Calculated properties

[HISS+SOC] W4Si3Ge5 in Imm2, at 5 GPa: theoretical band gap = 0.00 eV